orthorhombic TaNb2B4 in No. 71 / RPBE (remark: −0.91 eV on another face) / DFT-RPBE OH adsorption energy -1.51 eV
ErMoF6 in P312 / r2SCAN+U / ΔHf -3.62 eV per atom
hexagonal BaSm4Si3O12Se in No. 174 / r2SCAN meta-GGA / shear modulus G 56 GPa / Young's modulus 145 GPa
Ni3Cu in I4/mmm / r2SCAN meta-GGA / elongation of the equilibrium crystal shape 1.001 / degree of flatness of the equilibrium particle shape 1 / average surface energy γ_avg of the Wulff particle 2.11 J m-2 / nanoparticle formation energy (size 5 nm) 0.224 eV per atom / degree of sphericity of the equilibrium crystal habit 0.92